First-principles data

- SnGe5N8 (No. 166): PBE average electron effective mass 0.15 m₀
- GeCO4 (No. 216): PBE0 calculated smallest direct gap 5.732 eV
- CuRu3Al2 (No. 164): PBE (ρλ)_c 9.466 10⁻¹⁶ Ω m²
- NaLaRu2O6 (No. 38), ε_biax = +3% in the (001) plane: MACE-MPA-0 (machine-learned potential) elastic strain energy 16.50 meV per atom, mean biaxial stress (tension positive) 7.303 GPa